Computed values

Task: estimate the DFT-r2SCAN result for an H atom (neighbours Ga at 1.66 Å (which has 3 O), In at 2.04 Å (4 O); nearest O at 2.69 and 2.80 Å) at an O vacancy holding two H (charge +2; as one H on metal and a hydroxyl; the missing O was bonded to 1 In, 1 Ga and 1 Zn; nearest metals In at 2.0 Å, Ga at 2.0 Å, Zn at 2.5 Å, Zn at 2.9 Å and Ga at 2.9 Å) in InGaZnO4 (amorphous, quench rate = 3 K/ps) (remark: such values missed their lab check, which had only other elements; a learned potential made the glass).
Answer: ²H quadrupole coupling constant C_Q 0.078 MHz and asymmetry ηQ of the quadrupole coupling tensor 0.04